With GGA-PBEsol, we obtain for ordered Ta0.5Nb0.5PbS2 (P-3m1, #164) ((2+2) SL) a formation energy of -1.0 eV per atom.
Calculations on a 2D sheet of MoSe2 (180°-twisted bilayer with Se in the hollow position) with PBE+D3(BJ) yield an E_vac − E_CBM of 3.9 eV.
Calculations on a 2D sheet of BiSbTe3 (bilayer, one layer rotated by 180°, Te directly above Te) with PET-MAD-S 1.6+D3(BJ) (machine-learned potential) yield an interlayer binding energy of the bilayer of 0.178 J/m2.
With r2SCAN+rVV10, we obtain for ordered Hf0.5Ti0.5Ge (Amm2, #38) (remark: doubtful) a density of states within about 0.4 eV of the Fermi energy of 0.438 states/eV per atom.